Computed values

Q: What does ωB97M-V//r2SCAN+rVV10 give for the reaction O-H* + LaCp3 → O-La(C5H5)2* + CpH (LaCp3 = tris(cyclopentadienyl)lanthanum) at a full inhibitor layer of aniline (bound by aniline + OH* → C6H6N* + H2O; 4.2 per nm²), less one molecule per cell, on amorphous HfO₂ with 6.7 OH/nm² (1.19 nm² of surface per supercell) (remark: not checked against measurements; a surface atom is drawn up, over an unknown barrier; an unconfirmed saddle; one patch of a glass that a learned potential made)?
A: The saddle-point energy relative to the isolated reactants is 1.08 eV, the barrier height measured from the adsorbed state is 2.46 eV and the change in transition-state energy due to the inhibitor (inhibited − uninhibited, most favorable site on each) is 2.21 eV.

Task: estimate the transition-state theory on rev-vdW-DF2//r2SCAN+rVV10 result for the reaction MoCl5 → MoCl4* + Cl* at a full inhibitor layer of phenylphosphonic acid (bound by PhPO3H2 → PC6H6O3* + ½ H2; 4.5 per nm²), less one molecule per cell, on bare TiN(100) (1.78 nm² cell, gas at 10 Pa) (remark: not checked against measurements; each molecule is taken to wait as the bound ion; from a constrained structure, not a true saddle; the adsorbed precursor is ionized, so this holds only at about one per cell; the top may be a constrained point on the way into the layer; with estimated vibrations).
Answer: Arrhenius parameter Ea for the rate constant from the adsorbed state at 400 °C 0.83 eV, log10(k/s⁻¹) from the adsorbed state at 400 °C 5.9 and log10 of the site-normalised forward rate (s⁻¹) at 400 °C, reverse step neglected 3.9